Simulation summary

* bilayer of a-Al2O3 on top of a-InGa3Zn2O8, interstitial O (charge -2; 0.8 Å into the amorphous InGa3Zn2O8 from the interface; nearest its centre are O at 0.0 Å, Al at 1.8 Å and Ga at 2.0 Å) in a stack: PBEsol on HSE06 geometries (remark: atoms' shifts narrowly missed their lab check; one small model of the interface; includes a wider rearrangement of the stack; atoms move off their sites) defect-induced initial-state O 1s binding-energy shift for one atom 3.0 Å from the defect center (higher-valued of 2 site types at that distance) -0.30 eV, defect-induced initial-state O 1s core-level shift for one atom 3.1 Å from the defect center -0.27 eV, defect-induced initial-state O 1s core-level shift for one atom 3.3 Å from the defect center -0.49 eV, defect-induced initial-state Al 2p core-level shift for one atom 3.5 Å from the defect center -0.42 eV
* orthorhombic Hf0.5Zr0.5O2(100)/amorphous SiO2 stack, O vacancy (charge +1; spin moment 1 μB; 4.5 Å into the orthorhombic Hf0.5Zr0.5O2 from the interface; nearest its centre are Zr at 2.2 Å, Hf at 2.2 Å and Hf at 2.4 Å) in a stack: PBEsol on HSE06 geometries (remark: atoms' shifts narrowly missed their lab check; one small model of the interface; the alloy is an ordered stand-in) defect-induced ΔE_B(O 1s) (initial state, one atom 2.8 Å from the defect center, lower of 2 distinct values there) 0.18 eV, defect-induced initial-state O 1s binding-energy shift for one atom 2.8 Å from the defect center (higher-valued of 2 site types at that distance) 0.27 eV, defect-induced initial-state O 1s core-level shift for one atom 3.0 Å from the defect center 0.15 eV, defect-induced initial-state Zr 3d core-level shift for one atom 3.2 Å from the defect center 0.08 eV, defect-induced initial-state O 1s core-level shift for one atom 3.2 Å from the defect center 0.19 eV, mean defect-induced chemical shift of the oxygen 1s binding energy (initial state, 2 atoms at 3.4 Å from the defect centre) 0.15 eV
* orthorhombic Hf0.5Zr0.5O2 sandwiched between W(001) electrodes, N on O's site (1.8 Å into the orthorhombic Hf0.5Zr0.5O2 from the electrode's outer plane that the polarization points away from; nearest its centre are N at 0.0 Å, W at 1.9 Å and Zr at 2.1 Å) in a stack: PBEsol on r2SCAN geometries (remark: atoms' shifts narrowly missed their lab check; one small model of the interface) mean defect-induced chemical shift of the oxygen 1s binding energy (initial state, 3 atoms at 3.1 Å from the defect centre) 0.01 eV, defect-induced initial-state O 1s core-level shift for one atom 3.4 Å from the defect center 0.03 eV, defect-induced initial-state W 4f core-level shift for one atom 3.6 Å from the defect center 0.04 eV, mean defect-induced chemical shift of the tungsten 4f binding energy (initial state, 2 atoms at 3.7 Å from the defect centre) 0.03 eV, defect-induced initial-state Zr 3d core-level shift for one atom 3.8 Å from the defect center 0.02 eV, defect-induced initial-state W 4f core-level shift for one atom 3.8 Å from the defect center 0.05 eV
* amorphous Al2O3 layer between (110)-oriented tungsten electrodes with an additional 6.2 oxygen atoms per square nanometre, interstitial O (1.3 Å outside the electrode's outer plane; nearest its centre are O at 0.0 Å, Al at 1.8 Å and W at 2.0 Å) in a stack: PBEsol on r2SCAN geometries (remark: atoms' shifts narrowly missed their lab check; one small model of the interface; the stack has a lower, rebuilt form) defect-induced initial-state O 1s binding-energy shift for one atom 2.7 Å from the defect center (higher-valued of 2 site types at that distance) 0.07 eV, defect-induced ΔE_B(O 1s) (initial state, one atom 2.8 Å from the defect center, lower of 2 distinct values there) -0.27 eV, defect-induced initial-state O 1s binding-energy shift for one atom 2.8 Å from the defect center (higher-valued of 2 site types at that distance) -0.10 eV, defect-induced initial-state O 1s core-level shift for one atom 2.9 Å from the defect center -0.02 eV, defect-induced initial-state Al 2p core-level shift for one atom 3.2 Å from the defect center -0.05 eV, defect-induced initial-state W 4f core-level shift for one atom 3.4 Å from the defect center -0.06 eV
* Si4O5N2 on Si(001), Si dangling bond (backed by three Si, a centre of the Pb family) with P in place of the Si (charge 0; 0.9 Å into the Si from the interface; nearest its centre are P at 0.0 Å, Si at 2.2 Å and Si at 2.3 Å) in a stack: PBEsol on HSE06 geometries (remark: atoms' shifts narrowly missed their lab check; one small model of the interface) defect-induced initial-state O 1s core-level shift for one atom 3.5 Å from the defect center -0.10 eV, defect-induced initial-state Si 2p core-level shift for one atom 3.5 Å from the defect center -0.02 eV, defect-induced ΔE_B(Si 2p) (initial state, one atom 3.7 Å from the defect center, lower of 2 distinct values there) -0.06 eV, defect-induced initial-state Si 2p binding-energy shift for one atom 3.7 Å from the defect center (higher-valued of 2 site types at that distance) 0.05 eV, average initial-state Si 2p BE shift due to the defect for the 2 atoms in the lower-valued of 2 groups 3.8 Å from its center 0.01 eV, defect-induced initial-state Si 2p binding-energy shift for one atom 3.8 Å from the defect center (higher-valued of 2 site types at that distance) 0.08 eV
* bilayer of a-HfO2 on top of a-InGa3Zn2O8, O vacancy with 2 N in place of 2 O beside it (charge +6; 0.5 Å into the amorphous InGa3Zn2O8 from the interface; nearest its centre are N at 0.6 Å, N at 0.8 Å and O at 1.6 Å) in a stack: PBEsol on HSE06 geometries (remark: atoms' shifts narrowly missed their lab check; one small model of the interface; includes a wider rearrangement of the stack; an unsure alignment; atoms move off their sites; the defect has rebonded away from its first site) defect-induced initial-state O 1s binding-energy shift for one atom 3.6 Å from the defect center (higher-valued of 2 site types at that distance) 1.80 eV, defect-induced initial-state In 3d core-level shift for one atom 3.7 Å from the defect center 0.78 eV, defect-induced initial-state O 1s core-level shift for one atom 3.9 Å from the defect center 1.08 eV, defect-induced initial-state Hf 4f core-level shift for one atom 3.9 Å from the defect center -0.10 eV, defect-induced initial-state O 1s core-level shift for one atom 4.2 Å from the defect center 0.30 eV, defect-induced initial-state Zn 2p core-level shift for one atom 4.5 Å from the defect center 0.90 eV
* monoclinic HfO2(001) on amorphous SiO2, O vacancy (charge 0; 2.5 Å into the monoclinic HfO2 from the interface; nearest its centre are Hf at 2.0 Å, Hf at 2.2 Å and Hf at 2.2 Å) in a stack: PBEsol on HSE06 geometries (remark: atoms' shifts narrowly missed their lab check; one small model of the interface) defect-induced O 1s BE shift without final-state effects (mean of 2 atoms 2.6 Å from the defect center, higher signed value of the 2 site types there) 0.17 eV, defect-induced ΔE_B(O 1s) (initial state, one atom 2.9 Å from the defect center, lower of 2 distinct values there) -0.04 eV, defect-induced initial-state O 1s binding-energy shift for one atom 2.9 Å from the defect center (higher-valued of 2 site types at that distance) 0.02 eV, defect-induced initial-state O 1s core-level shift for one atom 3.1 Å from the defect center -0.01 eV, mean defect-induced chemical shift of the oxygen 1s binding energy (initial state, 2 atoms at 3.4 Å from the defect centre) -0.04 eV, defect-induced ΔE_B(O 1s) (initial state, one atom 3.7 Å from the defect center, lower of 2 distinct values there) -0.04 eV
* amorphous SiO2 layer between (110)-oriented molybdenum electrodes with an additional 1.8 oxygen atoms per square nanometre, La on Mo's site (1.6 Å into the amorphous SiO2 from the electrode's outer plane; nearest its centre are La at 0.0 Å, O at 2.2 Å and O at 2.5 Å) in a stack: PBEsol on r2SCAN geometries (remark: atoms' shifts narrowly missed their lab check; one small model of the interface; the stack has a lower, rebuilt form; includes a wider rearrangement of the stack; atoms move off their sites) defect-induced initial-state O 1s core-level shift for one atom 2.2 Å from the defect center -0.36 eV, defect-induced initial-state O 1s core-level shift for one atom 2.5 Å from the defect center -0.01 eV, defect-induced initial-state O 1s core-level shift for one atom 2.8 Å from the defect center 0.77 eV, defect-induced ΔE_B(O 1s) (initial state, one atom 2.9 Å from the defect center, lower of 2 distinct values there) 0.65 eV, defect-induced initial-state O 1s binding-energy shift for one atom 2.9 Å from the defect center (higher-valued of 2 site types at that distance) 0.93 eV, defect-induced initial-state Mo 3d core-level shift for one atom 3.0 Å from the defect center -0.29 eV
* bilayer of a-SiO2 on top of a-InGaZnO4, W on Ga's site with added H (charge +4; 6.8 Å into the amorphous InGaZnO4 from the interface; nearest its centre are O at 1.1 Å, H at 1.6 Å and W at 1.6 Å) in a stack: PBEsol on HSE06 geometries (remark: atoms' shifts narrowly missed their lab check; one small model of the interface; includes a wider rearrangement of the stack; an unsure alignment) defect-induced initial-state O 1s core-level shift for one atom 4.0 Å from the defect center 0.80 eV, defect-induced initial-state Zn 2p core-level shift for one atom 4.2 Å from the defect center 0.92 eV, defect-induced initial-state Zn 2p core-level shift for one atom 4.4 Å from the defect center 0.76 eV, defect-induced initial-state Ga 2p core-level shift for one atom 4.5 Å from the defect center 0.70 eV, defect-induced initial-state O 1s core-level shift for one atom 4.9 Å from the defect center 0.67 eV
* Mo(110)/m-HfO2(010)/Mo(110) (+5.6 O/nm²), interstitial H (4.1 Å into the monoclinic HfO2(010) from the electrode's outer plane; nearest its centre are H at 0.0 Å, Hf at 2.1 Å and Hf at 2.2 Å) in a stack: PBEsol on r2SCAN geometries (remark: atoms' shifts narrowly missed their lab check; one small model of the interface; includes a wider rearrangement of the stack; atoms move off their sites) defect-induced initial-state O 1s core-level shift for one atom 2.6 Å from the defect center -0.11 eV, defect-induced ΔE_B(O 1s) (initial state, one atom 2.7 Å from the defect center, lower of 2 distinct values there) -0.20 eV, defect-induced initial-state O 1s binding-energy shift for one atom 2.7 Å from the defect center (higher-valued of 2 site types at that distance) 0.01 eV, defect-induced initial-state O 1s core-level shift for one atom 2.8 Å from the defect center 0.10 eV, defect-induced initial-state O 1s core-level shift for one atom 2.9 Å from the defect center 0.00 eV, defect-induced initial-state Hf 4f core-level shift for one atom 3.4 Å from the defect center -0.04 eV
* GeO2/Ge(001), Ge dangling bond (backed by three O) (charge +1; 4.4 Å into the amorphous GeO2 from the interface; nearest its centre are Ge at 0.0 Å, O at 1.7 Å and O at 1.7 Å) in a stack: PBEsol on HSE06 geometries (remark: atoms' shifts narrowly missed their lab check; one small model of the interface; atoms move off their sites) average initial-state O 1s BE shift due to the defect for the 2 atoms in the lower-valued of 2 groups 3.9 Å from its center 0.42 eV, defect-induced initial-state O 1s binding-energy shift for one atom 3.9 Å from the defect center (higher-valued of 2 site types at that distance) 0.52 eV, defect-induced initial-state O 1s core-level shift for one atom 4.0 Å from the defect center 0.42 eV